Computed values

When BHBr* dissociation to BH* + Br* at the (321) surface of molybdenum is calculated with RPBE//rev-vdW-DF2 (remark: not checked against measurements), the reaction energy relative to isolated adsorbed species, without coadsorbate interactions is -1.84 eV.
When polar orthorhombic (Pca21) Hf0.5Zr0.5O2 with Ga on 6.25% of the cation sites and compensating vacancies on 1.56% of the O sites ((001) film at 0% biaxial strain, one quasi-random Hf15Zr15Ga2O63 cell, uniform polarization reversal with the polar and spacer layers swapping roles) is calculated with GGA-PBEsol (remark: not checked against measurements), the energy of the switched state referenced to the as-built state, dopants staying on the same sites is 20.6 meV per formula unit and the c-axis spontaneous polarization, half the polarization change on switching is 46.2 μC cm⁻².
We ran r2SCAN meta-GGA on an O atom (bonded to 2 In, 1 Ga and 1 Zn; to 1 In, 1 Ga and 1 Zn without the defect; 3.88 Å from the defect) at an O vacancy (charge +2; the missing O was bonded to 2 In and 2 Zn; nearest metals Zn at 1.6 Å, Zn at 1.9 Å, In at 2.5 Å, In at 2.6 Å and Ga at 3.0 Å) in InGaZnO₄ quenched into the amorphous state at 270 K ps⁻¹ (remark: such values missed their lab check; a learned potential made the glass; includes a lasting rearrangement of the glass; the sign means little, as η is near 1) and found that its oxygen-17 quadrupolar coupling C_Q is 3.07 MHz and its asymmetry η_Q of the quadrupole coupling tensor is 0.92.
When the formation of Ni* and cyclo[C(CHCH₃)CHCHCHCH]* from Ni(cyclo[C(CHCH₃)CHCHCHCH])* on the NiSi₂(111) surface terminated by Si atoms is calculated with optB88-vdW//rev-vdW-DF2 (remark: the same calculation in rev-vdW-DF2 missed its lab check; a bond is so stretched that an adsorbate may be little more than its pieces), the forward activation barrier from the adsorbed reactant is 0.07 eV.
When the cleavage of the Si–O bond by HF in water for the Si(OSiH₃)F₂-OSiH₃ cluster model of SiO₂ (3 additional explicit H₂O, etchant at 1 mol L⁻¹, associative reaction path) is calculated with ωB97M-V/SMD//B3LYP-D4 (remark: this method missed its lab check), the free energy of the pre-reaction complex with respect to the isolated reactants at 25 °C is 24.1 kJ mol⁻¹, the first transition-state Gibbs energy referenced to infinitely separated reactants (silicon–fluorine bond formation and 2 hydrogen transfers, 25 °C) is 39.7 kJ mol⁻¹, the Gibbs free energy of the first intermediate (adduct) relative to the separated reactants at 25 °C is 19.8 kJ mol⁻¹, the relative Gibbs energy of the adduct INT2 (25 °C, separated reactants as zero) is 35.4 kJ mol⁻¹, the G_rel of the 3rd TS (Si-O bond-breaking step, T = 25 °C, zero at isolated reactants) is 42.0 kJ mol⁻¹ and the Gibbs energy ΔG of the post-reactive complex relative to the reactants at infinite separation (25 °C) is 28.1 kJ mol⁻¹.
When an excess oxygen atom in a-MoN (mean of the per-cell values) is calculated with r2SCAN meta-GGA (remark: not checked against measurements; an unconverged hop may be higher; leaves out a cell with no converged saddle; a learned potential made the glass), the zero-point correction to the activation energy of permeation (from triplet O2 gas) is 0.02 eV.
When the gas-phase reaction BF2Cl → BF2 + Cl is calculated with CCSD(T)//PBE0-D3(BJ) (remark: not checked against measurements), the DH_298 (bond dissociation enthalpy) is 504.9 kJ mol⁻¹.
When CH₂CC_ads on ruthenium (101̄1) is calculated with rev-vdW-DF2 (remark: this method missed its lab check), the formation energy w.r.t. CH₄(g) + H₂(g) is 2.42 eV.
We ran r²SCAN on r²SCAN+rVV10 geometries on a surface Zr atom (bonded to 6 O, and to Cl of the adsorbate; 1.6 Å below the adsorbate-free surface's top heavy atom; one of 2 alike) beside the adsorbed product of the step O-H* + SiCl4 → O-SiCl3* + HCl on hydroxylated monoclinic ZrO₂(1̄11) surface (4.5 bridging OH/nm²) (0.75 nm⁻² coverage) (remark: the product may have lower forms) and found that its ground-state q_Bader(Zr) is 2.63 e, its atoms-in-molecules (AIM) charge on Zr with the core vacancy present and its charge counted is 2.68 e and its range (max − min) of Zr 3d5/2 shifts over like atoms in the initial-state approximation is 0.34 eV.
We ran B2GP-PLYP-D3(BJ)//ωB97X-D3(BJ) on dissociative electron ionisation of an isolated GeH₂Br₂ molecule giving neutral GeH₂Br, Br⁺ and 2 outgoing electrons (remark: not checked against measurements) and found that its thermodynamic energy threshold E_thr at 0 K is 15.10 eV.
We ran PBEsol at r²SCAN's lattice on a pair made of a H interstitial defect and a N interstitial defect in monoclinic HfO₂ [No. 14] (defect charge 0, C1 point symmetry) and found that its H...O separation between the hydrogen of the defect and the closest acceptor it points towards is 1.803 Å and its d(N–H) at the defect is 1.033 Å.
We ran GGA-PBEsol on AlN in the flat-layer P6_3/mmc-type hexagonal structure (planarity imposed), 33.3% of cation sites occupied by Lu (pinned to the wurtzite polymorph's (0001) surface mesh, biaxial in-plane strain of +3%, cation disorder from a single Al₃₂Lu₁₆N₄₈ SQS) (remark: not checked against measurements) and found that its lattice constant a is 3.417 Å and its unit-cell dimension along the c axis is 4.513 Å.
We ran PBE0-D3(BJ) on r²SCAN+rVV10 geometries on one H2O molecule in amorphous SiO2 of ordinary density, built by bond switching (at one cell's bottleneck, in a ring of 7 Si and 7 O atoms, centred 2.37 Å from the nearest atom of the undisturbed glass, closest contact H to O 1.72 Å) (remark: not checked against measurements; the glass is a bond-switching model) and found that its gas permeation barrier, taken as the maximum insertion energy along the easiest path through the glass with respect to the free gas is 0.18 eV and its diffusion barrier (highest point on the lowest-barrier path through the glass, relative to the lowest-energy site) is 0.67 eV.
We ran r2SCAN meta-GGA on Al on Hf's site paired with one Hf vacancy in HfAl [Cmcm] (remark: this method missed its lab check on diffusion in compounds; its lowest form is Al vacancy plus 2 × Al on Hf's site) and found that its effective energy of formation of the defect at 300 °C, stoichiometric crystal is 4.09 eV.
We ran DD-r²SCAN on a pair made of N incorporated on the C sublattice and an O interstitial defect in 4H-SiC (lowest-energy configuration for each charge state) (remark: its two charges lie on unlike sites or axes; not checked against measurements) and found that its (+1/-1) level relative to the valence band maximum is 1.95 eV, its pressure coefficient of the (+1/-1) charge transition level with respect to the valence band edge is 1 meV/GPa and its ∂(E_CBM − ε(+1/-1))/∂P is 2 meV/GPa.
We ran r²SCAN-D4//ωB97X-D3(BJ) on the gas-phase dissociative electron attachment e⁻ + Ta(NtBu)(OH)3 → Ta(OH)3⁻ + NtBu (remark: not checked against measurements) and found that its thermodynamic energy threshold E_thr at 0 K is 5.89 eV.